evGW@r2SCAN gives Rb4HfS4 [I-42m] a computed minimum direct energy gap of 5.092 eV.

HSE predicts that Al2O3 (aluminum oxide) [Pbca] has a computed minimum direct energy gap of 7.669 eV. In experiments on Al2O3 (sapphire, R-3c), the band gap is 9.0 eV.

HSE gives Be2Si2PAs3 [C2] a computed minimum direct energy gap of 1.685 eV and a median ħω of optical transitions of 5.594 eV.

HSE gives ZrPt4S7Se3 [P3m1] (+1.6% biaxial strain in the (0001) plane, other dimensions held) a computed minimum direct energy gap of 1.159 eV.

HSE gives In4GaB2P7 [Imm2] (+3% biaxial strain in the (010) plane, other dimensions held) a computed minimum direct energy gap of 1.139 eV and a median ħω of optical transitions of 4.784 eV.

LDA gives SeF6 [Im-3m] (at 6 GPa) a computed minimum direct energy gap of 4.269 eV.

r²SCAN predicts that Al7Sb5As2 [R3m] (-2% biaxial strain in the (0001) plane) has a computed minimum direct energy gap of 0.986 eV.

HSE06+D3(BJ) predicts that SnPt3S4Se4 [P3m1] has a computed minimum direct energy gap of 1.315 eV.

AM05 gives K6OSe2 [P-3m1] (+3% shear strain between [1-100] and [0001]) a computed minimum direct energy gap of 1.662 eV.

PBEsol0 predicts that PbCd2S3 (lead cadmium sulfide) [P3m1] (on the lattice of PbCd2Se3) has a computed minimum direct energy gap of 2.460 eV.

rMGGAC predicts that AlAsSiS [P3m1] has a computed minimum direct energy gap of 2.732 eV.

HSE06@PBE predicts that InGaPAs [Cm] has a computed minimum direct energy gap of 0.801 eV.

HSE predicts that CaSiN2 [I-42d] has a computed minimum direct energy gap of 5.576 eV. When CaSiN2 (orthorhombic, Pbca) is measured, the optical gap is 4.16 eV (approximate value, diffuse reflection spectrum).

HSE gives LiSr2CuO4 [P4/mmm] (on the lattice of LiSr2AgO4) a computed minimum direct energy gap of 2.216 eV.

WC gives Na5InF8 (sodium indium fluoride) [R-3m] (started as C2/m) a computed minimum direct energy gap of 4.606 eV.

TASK predicts that C7H7ClO4 [P-1] (+4.5% biaxial strain in the (010) plane) has a computed minimum direct energy gap of 3.524 eV.

HSE06+D3 gives C5H5NO [P4_12_12] a computed minimum direct energy gap of 4.360 eV and a reciprocal of the direction-averaged inverse hole effective mass of 4.332 m_0.

HSE predicts that Sr2ZrHfO6 (strontium zirconium hafnium oxide) [Fm-3m] (on the lattice of Sr2ZrTiO6) has a computed minimum direct energy gap of 5.271 eV.

evGW0@r2SCAN gives monoclinic AgCNS (-3% uniaxial strain along [100]) a computed minimum direct energy gap of 4.252 eV.

GW (G0W0 from r2SCAN) gives La2STeH2 [P-3m1] (+2% uniaxial strain along [1-100]) a computed minimum direct energy gap of 2.965 eV.

HSE06+D3 gives C14H10N4O4 [P-1] a computed minimum direct energy gap of 4.285 eV.

HSE predicts that ScBN2 [P3m1] has a computed minimum direct energy gap of 3.152 eV.

HSE predicts that intermetallic ZrRuCoGa [F-43m] (remark: doubtful) has a computed minimum direct energy gap of 0.337 eV.

GW (G0W0 from HSE06) gives BaPbAl4Se4Te4 [C222] a computed minimum direct energy gap of 2.998 eV and a median ħω of optical transitions of 5.681 eV.

HSE predicts that Ag4CuAuNb2Te8 [I-4m2] has a computed minimum direct energy gap of 1.789 eV.

r2SCANh predicts that C10H10Cl2CdN6O2 [P-1] (+1.2% biaxial strain in the (001) plane) has a computed minimum direct energy gap of 3.791 eV.

HSE predicts that Cs3RhF6 (cesium rhodium fluoride) [R-3] has a computed minimum direct energy gap of 4.738 eV.

AM05 predicts that NaCaLaBr6 (sodium calcium lanthanum bromide) [P3] has a computed minimum direct energy gap of 3.252 eV.

HSE gives BSiSbN4 [R3] a computed minimum direct energy gap of 4.291 eV.

HSE06+D3 predicts that C22H24S2 [P-1] (at 3 GPa) has a computed minimum direct energy gap of 3.279 eV.

DD-PBE0 gives NaAg2AlCl6 [R3] a computed minimum direct energy gap of 5.275 eV.

rVV10 predicts that C5RuSe5 [C2/c] has a computed minimum direct energy gap of 1.128 eV.